DFT results

Carbon vacancies in 4H-SiC (4H structure, k site of the C sublattice, defect charge +2) was studied in HSE06 (partly with r²SCAN force constants) + T-matrix (remark: not checked against measurements; the defect's scattering is probably a little low; a charged defect's resonance can depend on the cell's size; from a small supercell, whose images affect the defect strongly; a lower structure may have been missed; this charge state may not be the stable one), where its lowest resonance frequency in phonon scattering from the phase shifts, including broad resonances equals 4.7 THz.